{"formula": "amorphous In₂O₃", "case": "In atom (neighbours O at 2.13, 2.13, 2.18, 2.19, 2.20 and 2.29 Å; nearest metal In at 3.08 Å), defect-free, quenched sample 7", "xc": "r2SCAN ΔSCF", "remark": "not checked against measurements; a learned potential made the glass", "In 3d core-level shift (CLS) from the mean In binding energy in the pristine film [eV]": 0.06}